Simulation summary

## rutile SnO2 in P42/mnm, N on O's site next to Ta on Sn's site, charge 0, atom: Sn with 1 N at 2.06 Å and 5 O at 2.06 to 2.09 Å, 2.1 Å from the defect
r2SCAN ΔSCF results
remark: such values missed their lab check, which had only other elements
ΔEB(Sn 3d) relative to the perfect crystal: -0.29 eV
initial-state Sn 3d binding-energy shift with respect to the pristine crystal: -0.19 eV
final-state contribution to the Sn 3d core-level shift relative to the perfect crystal: -0.10 eV

## indium gallium zinc oxide in #10, Sn substituting for In neighboring the O self-interstitial, Ga and Zn ordered in rows, charge +1, on the In site with 6 O at 2.15 to 2.21 Å and the O site with 1 Ga at 1.94 Å and 3 In at 2.21 to 2.23 Å, atom: Sn with 6 O at 2.05 to 2.13 Å, part of the defect
HSE06 ΔSCF on r2SCAN geometries results
remark: such values missed their lab check, which had only other elements
ΔEB(Sn 3d) relative to Sn_Ga (q = +1): -0.29 eV

## diamond cubic elemental silicon in #227, substitutional As dopant neighboring a substitutional Sn dopant, charge +1, atom: Sn with 3 Si at 2.53 Å and 1 As at 2.61 Å, part of the defect
HSE06 ΔSCF on r2SCAN geometries results
remark: such values missed their lab check, which had only other elements; one k-point can split like atoms by about 0.3 eV
ΔEB(Sn 3d) relative to Sn_Si (q = 0): 0.71 eV

## α-quartz SiO2 in P3221, Sn on Si's site next to interstitial Cu, charge +1, atom: Sn with 4 O at 1.89 to 1.99 Å, part of the defect
r2SCAN ΔSCF results
remark: such values missed their lab check, which had only other elements
ΔEB(Sn 3d) relative to Sn_Si (q = 0): 1.09 eV
Sn 3d initial-state CLS vs. Sn_Si (q = 0): 1.23 eV
final-state screening term in ΔEB(Sn 3d) relative to Sn_Si(q = 0): -0.14 eV